DFT results

| Compound | Space group | System | Functional | Remark | Result |
|---|---|---|---|---|---|
| HfN | Fm$\bar{3}$m | Cr in solid solution, rich limits set by the pure elements or spontaneous vacancies, ignoring other compounds | optB86b-vdW on r2SCAN geometries | not checked against measurements | equilibrium activation energy for diffusion by the interstitial mechanism, relative to its most stable site (Hf-rich limit) 6.14 eV; equilibrium activation energy for diffusion by the interstitial mechanism, relative to its most stable site (N-rich limit) 7.80 eV |
| Ge4Se3S | P-1 | Si on S's site, an ordered alloy, with the pure elements as reservoirs | r2SCAN+rVV10 with HSE06 band edges | not checked against measurements | formation energy (E$_{F}$ = E$_{g}$/2) 2.33 eV; equilibrium charge state for a mid-gap Fermi level -2 e |
| a free-standing (001) film of 6 cation layers cut from tetragonal (P42/nmc) Hf0.5Zr0.5O2 | - | indexed on a 3.6 × 3.6 × 5.2 Å cell, Hf and Zr in alternate planes, with 2 × (O replaced by 2 F) on each face per 26 Å² cell | HSE06 on r2SCAN+rVV10 geometries | not checked against measurements; the bare film is only metastable; it may have no barrier to the lower form; only metastable | energy of the exchange reaction between the bare film and HF, evolving H$_{2}$O, per O replaced by 2 F (negative if exothermic) -1.709 eV; ionisation energy minus that of the adsorbate-free film (taken from the bulk valence band edge, mean of both sides) 0.57 eV |
| Ir | Fm$\bar{3}$m | suspended (111)-oriented film, 3.11 nm in thickness,, 14 atomic layers, with 7.8 N atoms/nm² adsorbed in an ordered layer on the top face | r²SCAN | this method missed its lab check on elements' work functions; the adsorbed layer is unstable against desorbing as molecules | mean work function φ (upper and lower surfaces) 5.89 eV |